Task: estimate the r²SCAN+U result for WO(PO4) (Pna21).
Answer: total magnetic moment per atom 0.14 μ_B/atom

Q: What does HSE06 hybrid DFT give for Al on Ga's site next to a vacancy of O in beta-Ga2O3 (C2/m)?
A: The pair binding energy for n-type limit, E_F = E_c (isolated defects minus complex) is -0.13 eV and the pair binding energy for neutral pair from neutral constituents (isolated defects minus complex) is -0.13 eV.

Task: estimate the r2SCAN meta-GGA result for a (01-15)-oriented Ti4CN3 surface (R-3m, #166) (top layer a half-occupied layer of Ti, then N, Ti, N, Ti and C).
Answer: work function Φ 2.74 eV

Task: estimate the HSE06 hybrid DFT result for a substitutional Nb impurity at the Ti site (NbTi) in TiZrBa2O6 (Fm-3m, #225) (remark: further charges may be stable).
Answer: (+/0) thermodynamic transition level above the valence band edge 3.78 eV and (+/0) thermodynamic transition level below the conduction band edge 0.09 eV

Task: estimate the r²SCAN+rVV10 with HSE06 band edges result for a substitutional Li impurity at the Hg site (LiHg) in SnHg2Rb2Te4 (C2/m, #12) (at the chemical potential limit most favorable to the defect) (remark: further charges may be stable).
Answer: formation energy E_f of the defect with charge -1 for a Fermi level at the top of the valence band 0.29 eV

Q: What does r²SCAN+rVV10 give for PdTa2Te6 (C2/m, #12)?
A: The d_NN(Pd–Te) is 2.62 Å and the d_NN(Ta–Te) is 2.80 Å.

Q: What does r2SCAN meta-GGA give for a (10-10)-oriented AlI3O9 surface (P63, #173) (top layer O, then O, I and O)?
A: The γ_surf is 0.49 J/m2.

Q: What does HSE06 hybrid DFT give for the H interstitial (H_i) in ScY3O6 (Cmc21, #36)?
A: The (+/-) thermodynamic transition level above the valence band edge is 3.43 eV and the (+/-) thermodynamic transition level below the conduction band edge is 1.97 eV.